Q: What does mBEEF give for rhombohedral In4AlP4As (R3m, No. 160) (+1% biaxial strain in the (11-20) plane)?
A: The computed smallest direct gap is 0.865 eV.

Task: estimate the G0W0+BSE result for Hf2ZrTiO8 (C2/m) (+1.5% biaxial strain in the (001) plane).
Answer: binding energy of the lowest direct exciton 0.598 eV and refractive index at 589 nm with excitons 2.181

Task: estimate the DFT-r2SCAN result for tetragonal V5Sb4 (I4/m, No. 87).
Answer: volume 18.6 Å³/atom

Q: What does PET-MAD-S 1.6 (machine-learned potential) give for orthorhombic Pb2GeHgTe4 (Cmmm, No. 65)?
A: The lowest optical phonon at the zone centre (negative if imaginary) is -59.44 cm⁻¹.